Compound; Space group; System; Theory; Remark; Result
GaAs; F-43m; Si dopant on the As sublattice at the Ga-core Lomer dislocation (pure edge), Burgers vector 1/2⟨110⟩, line along ⟨110⟩, glide plane (001), core structure: 5/7 ring, one defect per 16.0 Å of line; r²SCAN; the crystal between the cell's cores is strongly sheared; "d_NN(Si) at the dislocation core, q = -1 2.45 Å; net atomic charge of Si at the dislocation core from Löwdin population analysis, charge state -1 -0.03 e; distance from the dislocation core center to the most stable site, q = -1 2.7 Å; ΔV/V (Voronoi) of its most favorable site in the clean core (q = -1) 23.7 %"
InP; F-43m; Si_P at the In core of the 30° Shockley partial dislocation, Burgers vector 1/6⟨112⟩, line along ⟨110⟩, glide plane (111), core structure: glide set, with its core atoms paired along the line, one defect per 16.7 Å of line; r²SCAN; -; "d_NN(Si) at the dislocation core, q = +1 2.49 Å; net atomic charge of Si at the dislocation core from Löwdin population analysis, charge state +1 -0.30 e; distance from the dislocation core center to the most stable site, q = +1 2.2 Å; ΔV/V (Voronoi) of its most favorable site in the clean core (q = +1) 0.0 %"